First-principles data

## NaNbO(P2O7) [P21/c]
DFT-r2SCAN results
shear modulus: 19 GPa
Young modulus: 51 GPa

## CdGaON [Pca21]
DFT-r2SCAN results
shear modulus: 53 GPa
Young modulus: 143 GPa